Task: estimate the DD-PBE0 on HSE06 geometries result for the Sc_Si–Ti_Si complex in 4H-SiC (4H polytype, charge 0, spin 1/2, on the quasi-cubic site of Si and the quasi-cubic site of Si, about C1 symmetry, nucleus: C with 4 Si at 1.87 to 1.90 Å, 2.8 Å from the atom with the most spin, the higher in isotropic coupling's size of 2 such).
Answer: A_iso(¹³C) 13.3 MHz, dipolar part of the ¹³C hyperfine interaction, (A∥ − A_iso)/2 8.25 MHz and Voronoi atomic spin population ρ 0.074 electrons

Q: What does r2SCAN on HSE06 geometries give for the S_C–V_C complex in cubic diamond (C) (charge -1, spin 1/2, about D3d symmetry, nucleus: C with 4 C at 1.53 to 1.55 Å, 4.08 Å from the atom with the most spin, mean of 12 alike) (remark: in a test radical the isotropic part was over 25% off the all-electron value)?
A: The A_iso(¹³C) is 4.77 MHz and the dipolar part of the ¹³C hyperfine interaction, (A∥ − A_iso)/2 is 0.41 MHz.